Calculated properties

| Compound | Symmetry | Method | Result |
|---|---|---|---|
| MnCoFe4Pt2Pd2Ni2 | No. 6 | DFT (PBEsol) | ρ_calc 11.65 g cm⁻³; average distance from each atom to its closest neighbor 2.536 Å; unit cell dimension a 4.466 Å; length of lattice vector b 2.642 Å; lattice constant c 12.78 Å; lattice angle β of the conventional cell 90.55 degrees |
| Li5Sc3 | No. 65 | HSE12s | theoretical bandgap 0.0 eV |